{"compound": "gaseous NbCl5(NMe3)⁻", "system": "doublet, anion of: pentachloro(trimethylamine)niobium", "method": "ωB97X-D3(BJ)", "maximum Hirshfeld atomic spin population for Cl": 0.06, "Hirshfeld group spin population of N(CH3)3": 0.02}
{"compound": "gaseous Sc(NEtMe)2(OH)", "system": "name: bis(ethylmethylamido)(hydroxo)scandium", "method": "binary-encounter-Bethe (BEB) theory on Hartree-Fock orbitals with an ωB97M-V threshold", "remark": "not checked against measurements", "Maxwellian electron-impact ionization rate coefficient at Te = 2 eV [m³/s]": 9.1e-16, "Maxwellian electron-impact ionization rate coefficient at Te = 3 eV [m³/s]": 5.9e-15, "Maxwellian electron-impact ionization rate coefficient at Te = 5 eV [m³/s]": 3.5e-14, "Maxwellian electron-impact ionization rate coefficient at Te = 10 eV [m³/s]": 1.8e-13}
{"compound": "bare W(110)", "system": "C atom (bonded to 3 H and N; one of 4 alike) of intact adsorbed Hf(NEtMe)4, coverage 0.67 per nm²", "method": "PBEsol ΔSCF on r2SCAN+rVV10 geometries", "remark": "its lab check passed, but had no case like this", "C 1s core-level binding energy relative to EF (calibrated against one experimental peak) [eV]": 285.38}
{"compound": "gaseous Mo(CO)5", "system": "name: pentacarbonylmolybdenum", "method": "binary-encounter-Bethe (BEB) theory on G0W0 levels//ωB97X-D3(BJ)", "remark": "not checked against measurements", "Maxwellian electron-impact ionization rate coefficient at Te = 2 eV [m³/s]": 9.1e-16, "Maxwellian electron-impact ionization rate coefficient at Te = 3 eV [m³/s]": 5.4e-15, "Maxwellian electron-impact ionization rate coefficient at Te = 5 eV [m³/s]": 2.9e-14, "Maxwellian electron-impact ionization rate coefficient at Te = 10 eV [m³/s]": 1.4e-13}
{"compound": "a-Ga-Zn-O (cation ratio Ga:Zn = 2:1)", "system": "Zn atom (neighbours O at 1.90, 2.01, 2.06 and 2.11 Å; nearest metal Ga at 2.73 Å; 2.24 Å from the defect) at an O vacancy (charge +1; the missing O was bonded to 2 Ga and 1 Zn; nearest metals Ga at 1.9 Å, Zn at 2.2 Å, Ga at 2.7 Å, Ga at 3.1 Å and Ga at 3.3 Å)", "method": "HSE06 on r2SCAN geometries", "remark": "not checked against measurements; a learned potential made the glass; the isotropic part lacks core polarization; this form is never the stable one in HSE06", "A_iso(⁶⁷Zn) [MHz]": 13.0, "smallest-magnitude principal value of the ⁶⁷Zn hyperfine tensor [MHz]": 11.4, "zinc-67 principal hyperfine parameter A of intermediate magnitude [MHz]": 12.7, "⁶⁷Zn hyperfine principal value (largest in magnitude) [MHz]": 14.9}
{"compound": "dissociation of adsorbed MoO2Cl2 into adsorbed MoO2Cl and Cl on NH-precovered Mo(321) (12.6 NH per nm²)", "system": "cell cross-section 1.11 nm^2", "method": "rev-vdW-DF2", "remark": "this method missed its lab check on clean surfaces' barriers; a bond is so stretched that an adsorbate may be little more than its pieces; it may split as it lands; the saddle has no imaginary mode on a rigid slab", "forward barrier Ea,fwd, referenced to the adsorbed reactant [eV]": 0.04}
{"compound": "bare Pt(111)", "system": "surface Pt atom (bonded to 9 Pt, and to N of the adsorbate; 0.4 Å above the adsorbate-free surface's top heavy atom; one of 3 alike) beside intact adsorbed HfCp(NMe2)3, coverage 0.94 per nm²", "method": "r2SCAN on r2SCAN+rVV10 geometries", "net Bader charge of the platinum atom in the ground state [e]": 0.03, "QTAIM charge of Pt in the presence of the core hole, including the hole's charge [e]": 0.07}
{"compound": "niobium (110) surface, bare before adsorption, with 9.8 × 10¹⁴ Br atoms/cm² adsorbed", "system": "removal of one surface atom as Nb(g), 0.92 nm^2 surface supercell", "method": "r2SCAN+rVV10", "remark": "not checked against measurements; an upper bound", "energy of removal at the most favourable site found, using surface ligands where any are needed [eV]": 6.45}